Computed values

| crystal | case | method | remark | result |
|---|---|---|---|---|
| AlN(000-1) covered with H | reaction SiH2Cl2(g) + H* → SiH2Cl* + HCl(g) (exchange with a surface group; the molecule's Cl atom bonds to the surface group's H atom, and the rest of the molecule stays on the surface) at a surface N atom, H on three of every four top atoms, 1.00 nm² cell | r2SCAN+rVV10 | charges from the smooth valence density | Bader charge on the reacting N atom in the transition state -2.23 e; Bader charge on the reacting H atom in the transition state 0.41 e; Bader charge on the reacting Si atom in the transition state 2.78 e; Bader charge on the reacting Cl atom in the transition state -0.61 e |
| GaN (0001) slab carrying 0.75 Cl per top Ga | etch step *GaCl + HF(g) → *GaCl-F + H (on 1 N) (HF splitting its H-F bond), four-coordinate gallium site, initial bond distances 1.94, 1.95 and 1.97 Å to nitrogen and 2.17 Å to chlorine, 1.05 nm² cell | r2SCAN+rVV10 | the polar slab has an unscreened field; the saddle covers only a later part of the step | Bader charge of the reacting N atom at the transition state -1.69 e; Bader charge of the reacting Ga atom at the transition state 1.77 e; Bader charge of the reacting F atom at the transition state -0.71 e; Bader charge of the reacting H atom at the transition state 0.59 e |
| hydrogen-terminated InN(000-1) surface | reaction Ga(CH3)3(g) + H* → Ga(CH3)2* + CH4(g) (exchange with a surface group; the molecule's C atom bonds to the surface group's H atom, and the rest of the molecule stays on the surface) at a surface N atom, 0.75 ML H coverage, 1.30 nm² surface cell | r2SCAN+rVV10 | - | Bader charge of the reacting N atom at the transition state -1.48 e; Bader charge of the reacting H atom at the transition state 0.36 e; Bader charge of the reacting Ga atom at the transition state 1.41 e; Bader charge of the reacting C atom at the transition state -0.38 e |